Simulation summary

## BaLaAg2 (space group P4/mmm)
r2SCAN results
spectral width of the indefinite-permittivity range: 0.00 eV
average interband dielectric loss factor ε″ over the 800–2500 nm band: 20

## SrNi₂Zn (space group R3m)
r2SCAN results
spectral width of the indefinite-permittivity range: 0.11 eV
average interband dielectric loss factor ε″ over the 800–2500 nm band: 17

## Ni₃Au₂In₂ (space group R3̄m)
r2SCAN results
spectral width of the indefinite-permittivity range: 0.00 eV
average interband dielectric loss factor ε″ over the 800–2500 nm band: 25

## Sr₂Pd₄AuSb₃ (space group P4̄m2)
r2SCAN results
spectral width of the indefinite-permittivity range: 0.00 eV
average interband dielectric loss factor ε″ over the 800–2500 nm band: 23

## Fe₂Co₂Al (space group R3̄m)
r2SCAN results
spectral width of the indefinite-permittivity range: 0.00 eV
average interband dielectric loss factor ε″ over the 800–2500 nm band: 16

## LaAl3Ge2 (space group P63/mmc)
r2SCAN results
spectral width of the indefinite-permittivity range: 0.00 eV
average interband dielectric loss factor ε″ over the 800–2500 nm band: 70

## Y₂AsSe (space group R3̄m)
r2SCAN results
spectral width of the indefinite-permittivity range: 0.00 eV
average interband dielectric loss factor ε″ over the 800–2500 nm band: 2.6

## BaNi₃As₂ (space group C2/m)
r2SCAN results
spectral width of the indefinite-permittivity range: 0.00 eV
average interband dielectric loss factor ε″ over the 800–2500 nm band: 29

## LaSc₂ZrO (space group P4/mmm)
r2SCAN results
spectral width of the indefinite-permittivity range: 0.00 eV
average interband dielectric loss factor ε″ over the 800–2500 nm band: 39

## Sc₂Pd₇Au₃ (space group Fmmm)
r2SCAN results
spectral width of the indefinite-permittivity range: 0.00 eV
average interband dielectric loss factor ε″ over the 800–2500 nm band: 34

## Zr₂RuAg (space group P4/mmm)
r2SCAN results
spectral width of the indefinite-permittivity range: 0.00 eV
average interband dielectric loss factor ε″ over the 800–2500 nm band: 34

## SrAlF₆ (space group R3̄m)
r2SCAN results
spectral width of the indefinite-permittivity range: 0.16 eV
average interband dielectric loss factor ε″ over the 800–2500 nm band: 2.9